Calculated properties

HSE06 (relaxed in HSE06) predicts that vacant O site in amorphous In–Ga–Zn oxide (In:Ga:Zn = 2:3:1) (174-atom sample no. 6) (remark: a learned potential made the glass; not checked against measurements; a lower path may be missing) has a long-range migration barrier from the deepest site (charge +2) of 1.74 eV. HSE06 (relaxed in HSE06) gives hydrogen interstitial defect in amorphous In-Sn-Zn oxide of metal composition In:Sn:Zn = 3:1:2 (145-atom sample no. 1) (remark: a learned potential made the glass; the activation energy is too high, to judge by measurements) a long-range migration barrier from the deepest site (charge +1) of 1.25 eV. HSE06 predicts that interstitial hydrogen in amorphous indium gallium oxide (In:Ga = 1:1) (180-atom sample no. 3) (remark: a learned potential made the glass; the activation energy is too high, to judge by measurements) has a long-range migration barrier from the deepest site (charge +1) of 1.54 eV. HSE06 (relaxed in HSE06) predicts that interstitial hydrogen in amorphous indium zinc oxide (In:Zn = 1:3) (153-atom sample no. 1) (remark: a learned potential made the glass; the activation energy is too high, to judge by measurements) has a long-range migration barrier from the deepest site (charge +1) of 1.23 eV.